Simulation summary

Fe4Se3S3 (R32, No. 155) by PBEsol+SOC => density of states N(E) averaged over approximately E_F ± 0.4 eV 0.819 states/eV per atom, max. atomic spin moment m_s 0.643 μB, maximum absolute local orbital moment 0.033 μB
HgZnSTe (P-4m2) by PBEsol => enthalpy of formation -0.32 eV per atom
Hf6InGaN (F-43m, No. 216) by PBEsol => longitudinal wave speed c_L in a polycrystal 3.982 km s⁻¹, polycrystalline transverse sound velocity 1.901 km s⁻¹, Debye temperature derived from elastic moduli 241.0 K
Ca2PdCuP2 (P-6m2), neutral Ca vacancy, 24-atom cell by r²SCAN => mean radial displacement of the defect's first coordination shell (positive outward) -0.005 Å, maximum atomic displacement in the host lattice 0.100 Å